Relaxed structures from a DFT study of the gas-phase insertion PtCl2(CO)2 + GeH2 → Pt(GeH2Cl)Cl(CO)2

They can include metastable forms and fragments. Learned potentials proposed many of the starting structures.

A free molecule (2 C, 2 Cl, 1 Ge, 2 H, 2 O and 1 Pt atoms, singlet), relaxed in ωB97X-D3(BJ):
10
pbc="F F F"
Pt -0.293 0.478 0.453
C -1.686 -0.566 -0.251
O -2.536 -1.19 -0.666
C -1.347 1.74 1.687
O -1.865 2.46 2.381
Cl 1.666 1.519 1.074
Cl 0.406 -2.322 -2.056
Ge 1.328 -0.761 -0.842
H 2.029 0.148 -1.854
H 2.299 -1.507 0.074

The reactants' complex (2 C, 2 Cl, 1 Ge, 2 H, 2 O and 1 Pt atoms, singlet), relaxed in ωB97X-D3(BJ):
10
pbc="F F F"
Pt 0.756 -0.074 0.163
C -0.269 -1.522 -0.579
O -0.834 -2.402 -1.002
C 1.78 0.288 -1.379
O 2.413 0.526 -2.283
Cl 2.061 1.533 1.144
Cl -0.283 -0.505 2.206
Ge -2.102 0.948 1.251
H -1.024 1.488 0.173
H -2.498 -0.28 0.305
